DFT results

Si, technetium on a lattice site (Tc$_{\mathrm{Si}}$), charge 0, spin 1/2, about D2d symmetry, nucleus: Si with 4 Si at 2.35 to 2.36 Å, 3.86 Å from the atom with the most spin, mean of 4 alike; PBEsol on HSE06 geometries (remark: another electronic state than HSE06's; not a gapped ground state in this method; the isotropic part lacks core polarization); A$_{iso}$(²⁹Si) -0.07 MHz; ²⁹Si dipolar hyperfine coupling T (A∥ = a$_{iso}$ + 2T) 0.20 MHz